First-principles data

We ran r²SCAN with HSE06 band edges on Ge vacancy in Be2Ge2As3P [C2] (in the growth that favours it most) (remark: further charges may be stable) and found that its formation energy with Fermi level at valence band top (charge +2) is 1.94 eV, its formation energy with Fermi level at valence band top (charge +1) is 1.80 eV, its formation energy with Fermi level at valence band top (charge 0) is 1.97 eV, its formation energy with Fermi level at valence band top (charge -1) is 3.82 eV, its formation energy with Fermi level at valence band top (charge -2) is 4.81 eV and its formation energy with Fermi level at valence band top (charge -3) is 6.16 eV.
When the (100) face of As2TeSe2 [C2/m] (terminated by Te over As, from the bulk band edges) is calculated with HSE, the electron affinity is 4.14 eV.
When Mg vacancy in Mg2GaPN4 [Pmn21] is calculated with r²SCAN with HSE06 band edges, the emission width at 300 K (electron capture at charge -1) is 0.59 eV.
When a Pm_Ga center in GaAlO3 [R32] is calculated with r²SCAN with HSE06 band edges (remark: further charges may be stable), the unpaired electrons outside 4f shells (charge +1) is 1 and the unpaired electrons outside 4f shells (charge 0) is 0.00.